Calculated properties

RPBE//rev-vdW-DF2 gives Al(Me-amd) adsorbed on Al/Ru-terminated RuAl(110) (Me-amd: N,N'-dimethylacetamidinate) (remark: the same calculation in rev-vdW-DF2 missed its lab check) a formation energy (reference phases: Al(s), CH<sub>4</sub>(g), NH<sub>3</sub>(g), H<sub>2</sub>(g)) of 3.25 eV.
RPBE on r²SCAN geometries predicts that a neutral vacancy on the Al sublattice (V<sub>Al</sub>) in Al<sub>2</sub>Au (Fm-3m, no. 225) (remark: not checked against measurements) has a defect formation energy with the Al chemical potential set to bulk Al of 1.49 eV.
r²SCAN gives a Ga vacancy near the GaN(0001)/Al<sub>2</sub>SiO<sub>5</sub> interface (4.1 Å into the GaN from interface 2, the N face, (000-1), of GaN against Al2SiO5, at a site bonded to 4 N, Fermi level at the VBM of GaN, against α-Ga) (remark: one site in one model; the defect moves or rebonds away from this site; not converged with the cell's size; not checked against measurements) an E<sub>f</sub> (q = +3) of 6.31 eV and an E<sub>f</sub> (q = +2) of 6.74 eV.
r²SCAN gives a Ge vacancy near the interface of SiO2 on relaxed Si0.25Ge0.75(001) (2.1 Å into the Si0.25Ge0.75 from interface 2, at a site bonded to 2 Ge + 2 Si, Fermi level at the VBM of Si0.25Ge0.75, against Ge) (remark: one site in one model; the carrier is trapped on other atoms nearby; not converged with the cell's size; not checked against measurements) an E<sub>f</sub> (q = -1) of 2.59 eV and an E<sub>f</sub> (q = -2) of 2.93 eV.
r²SCAN+rVV10//rev-vdW-DF2 gives cyclo[CCH2CHCHCH] adsorbed on Hf/N-terminated HfN(100) (remark: the same calculation in rev-vdW-DF2 missed its lab check) a formation energy w.r.t. CH<sub>4</sub>(g) + H<sub>2</sub>(g) of 5.58 eV.
r²SCAN+rVV10//rev-vdW-DF2 predicts that OH on the Al-terminated (110) surface of D0₂₃ ZrAl<sub>3</sub> (remark: the same calculation in rev-vdW-DF2 missed its lab check) has a formation energy w.r.t. H<sub>2</sub>O(g) + H<sub>2</sub>(g) of -1.80 eV.
r²SCAN+rVV10//rev-vdW-DF2 predicts that cyclo[C(CHCH2)CCCHCH] adsorbed on Al-terminated NiAl(100) (remark: the same calculation in rev-vdW-DF2 missed its lab check) has a formation energy w.r.t. CH<sub>4</sub>(g) + H<sub>2</sub>(g) of 7.32 eV.
HSE predicts that interstitial Cl in amorphous In-Ga oxide (In:Ga = 1:1) (at a site where it rests at charge -1 as a chloride ion, with Cl bonded to In at 2.46 Å, In at 2.66 Å, Fermi level at the conduction band minimum, against ½Cl2) (remark: a learned potential made the glass; not checked against measurements; one site in one model) has an E<sub>f</sub> (q = -1) of 0.04 eV.
r²SCAN predicts that V_O near the HfO<sub>2</sub>/Ge(001) interface (0.2 Å into the amorphous HfO2 from interface 2, the lower (001) face of Ge against HfO2, at a site bonded to 2 Ge + 1 Hf, Fermi level at the VBM of Ge, against O2 molecules) (remark: one site in one model; includes a wider rearrangement of the stack; a lower structure may be missing; not checked against measurements) has an E<sub>f</sub> (q = +2) of 3.79 eV.
optB88-vdW//rev-vdW-DF2 predicts that Cu(CF3C(O)CC(CF3)O)(vtms) adsorbed on Al/Cu-terminated η2-CuAl(001) (axes b < c < a) (vtms: vinyltrimethylsilane, SiC5H12) (remark: the same calculation in rev-vdW-DF2 missed its lab check) has a formation energy, reference states Cu(s), CH<sub>4</sub>(g), SiH<sub>4</sub>(g), H<sub>2</sub>O(g), HF(g) and H<sub>2</sub>(g) of 9.81 eV.
RPBE//rev-vdW-DF2 predicts that Mo on Mo<sub>3</sub>Si(110), Si-terminated and precovered with 11.8 Si adatoms/nm² (1.35 nm² cell) (remark: the same calculation in rev-vdW-DF2 missed its lab check on clean surfaces; the surface itself rearranges) has an E<sub>f</sub> vs. bulk Mo of 0.14 eV and a change in adsorption energy relative to the clean surface (positive = weaker binding) of -0.95 eV.
r²SCAN+rVV10//rev-vdW-DF2 predicts that HfBr2 adsorbed on Si-terminated HfSi(210) (axes b < c < a) (remark: the same calculation in rev-vdW-DF2 missed its lab check) has an E<sub>form</sub> (ref. Hf(s), HBr(g), H<sub>2</sub>(g)) of -4.44 eV.